Computed values

A surface W atom (bonded to 10 W, and to N of the adsorbate; 0.1 Å above the adsorbate-free surface's top heavy atom; one of 2 alike) beside the adsorbed product of the step SiH3(NiPr2) → SiH3* + NiPr2* on bare W(110) (coverage 0.88 per nm²) was studied in r2SCAN+rVV10 (remark: the product may have lower forms), where its shortest bond length W-W equals 2.68 Å, its longest bond length W-W equals 3.20 Å and its bond length W-N (to the adsorbate) equals 2.24 Å.